First-principles data

## 1T-PtSe2 (P-3m1)
DFT-PBE results
density of states within about 0.2 eV of the Fermi level: 0.251 states/eV per atom

## VNi2 (I4/mmm)
DFT-PBEsol results
density of states within about 0.2 eV of the Fermi level: 0.771 states/eV per atom
mean Fermi velocity: 2.320 10⁵ m/s